First-principles data

Within WC, NiCoFe₂ (Pmmm) is found to have a density of states N(E) averaged over approximately EF ± 0.2 eV of 1.181 states/eV per atom, an average vF of 2.629 10⁵ m/s, a spin polarisation in the vicinity of the Fermi level of -24.97 % and a maximum local spin moment of 2.449 μ_B.

CuS₂ (Pnnm) was studied in r2SCAN+D3(BJ), where its density of states N(E) averaged over approximately EF ± 0.2 eV equals 0.410 states/eV per atom.

ZnLa (Pm3̄m) was studied in WC, where its density of states N(E) averaged over approximately EF ± 0.2 eV equals 1.011 states/eV per atom, its average vF equals 4.275 10⁵ m/s, its polycrystalline shear modulus in the Voigt-Reuss-Hill approximation equals 26.57 GPa, its aggregate Young's modulus Y (VRH) equals 68.43 GPa, its elastic stiffness coefficient c11 equals 74.20 GPa and its elastic stiffness coefficient c12 equals 43.57 GPa.

Within PBE+D3(BJ), LuNbSe4 (P-6m2) (+1% biaxial strain in the (0001) plane, other dimensions held) is found to have a density of states N(E) averaged over approximately EF ± 0.2 eV of 1.115 states/eV per atom, a ΔE vs. the undeformed cell of 2.225 meV/atom and an average in-plane stress (σxx + σyy)/2 (tensile > 0) of 1.294 GPa.

Within PBEsol+D3(BJ), BiIn (P4/mmm) is found to have a density of states N(E) averaged over approximately EF ± 0.2 eV of 0.532 states/eV per atom and an average vF of 9.801 10⁵ m/s.

TaVCN (Pmm2) was studied in PBE, where its density of states N(E) averaged over approximately EF ± 0.2 eV equals 0.677 states/eV per atom.

Ti2SeS (Imm2) (-1.5% biaxial strain in the (100) plane) was studied in GFN1-xTB (tight binding), where its density of states N(E) averaged over approximately EF ± 0.2 eV equals 2.687 states/eV per atom, its average vF equals 0.528 10⁵ m/s, its ΔE vs. the undeformed cell equals 3.641 meV/atom and its average in-plane stress (σxx + σyy)/2 (tensile > 0) equals -2.434 GPa.

Within r2SCAN, Al₂Hf₄CN (P3̄m1) ((0001) plane strained biaxially by +1%) is found to have a density of states N(E) averaged over approximately EF ± 0.2 eV of 0.335 states/eV per atom.

Tl3Al (P-6m2) (at 2 GPa) was studied in r2SCAN (remark: doubtful), where its density of states N(E) averaged over approximately EF ± 0.2 eV equals 0.303 states/eV per atom.

TiHfC (R3m) ((101̄0) plane strained biaxially by +0.5%) was studied in PBE, where its density of states N(E) averaged over approximately EF ± 0.2 eV equals 0.625 states/eV per atom, its average vF equals 3.105 10⁵ m/s, its ΔE vs. the undeformed cell equals 0.699 meV/atom and its average in-plane stress (σxx + σyy)/2 (tensile > 0) equals 1.369 GPa.

Nb₂TaHfC₄ (Cmmm) was studied in MS2, where its density of states N(E) averaged over approximately EF ± 0.2 eV equals 0.319 states/eV per atom.

Within LDA, Sn₂PdAu (P3̄m1) is found to have a density of states N(E) averaged over approximately EF ± 0.2 eV of 0.398 states/eV per atom and an average vF of 8.706 10⁵ m/s.

Within LDA, CuIrNi (I4mm) (under 3 GPa pressure) is found to have a density of states N(E) averaged over approximately EF ± 0.2 eV of 1.321 states/eV per atom and an average vF of 2.632 10⁵ m/s.

Within PBE, Ga₄ZnNi (C2/m) (biaxially strained by -2.25% in the (001) plane, cell otherwise fixed) is found to have a density of states N(E) averaged over approximately EF ± 0.2 eV of 0.305 states/eV per atom.

Within PBE, HfZrC2 (R-3m) (+2% biaxial strain in the (0001) plane) is found to have a density of states N(E) averaged over approximately EF ± 0.2 eV of 0.146 states/eV per atom, a ΔE vs. the undeformed cell of 15.44 meV/atom and an average in-plane stress (σxx + σyy)/2 (tensile > 0) of 9.327 GPa.

Within revPBE+D3(BJ), Al₂NAs (R3m) is found to have a density of states N(E) averaged over approximately EF ± 0.2 eV of 0.177 states/eV per atom and an average vF of 4.958 10⁵ m/s.

NbWSrKO₆ (F4̄3m) was studied in r2SCAN, where its density of states N(E) averaged over approximately EF ± 0.2 eV equals 0.235 states/eV per atom.

B1 YSe (under 3 GPa pressure) was studied in vdW-DF-cx, where its density of states N(E) averaged over approximately EF ± 0.2 eV equals 0.471 states/eV per atom and its average vF equals 8.912 10⁵ m/s.

NbBiSe₂Te₂ (P6̄m2) was studied in PBE+D3(BJ), where its density of states N(E) averaged over approximately EF ± 0.2 eV equals 0.677 states/eV per atom.

ThAsTe (P4/nmm) was studied in TPSS, where its density of states N(E) averaged over approximately EF ± 0.2 eV equals 0.266 states/eV per atom.

Within PBE, VTaH (Cm) is found to have a density of states N(E) averaged over approximately EF ± 0.2 eV of 0.639 states/eV per atom and an average vF of 4.341 10⁵ m/s.

Pb₈CdNi (C222) (same cell size and shape as NiCdSn₈) was studied in revPBE, where its density of states N(E) averaged over approximately EF ± 0.2 eV equals 0.506 states/eV per atom.

AlGaAuSb₃ (Imm2) was studied in PW91, where its density of states N(E) averaged over approximately EF ± 0.2 eV equals 0.403 states/eV per atom.

Within r2SCAN+rVV10, PtSTe (R3m) (remark: doubtful) is found to have a density of states N(E) averaged over approximately EF ± 0.2 eV of 0.300 states/eV per atom.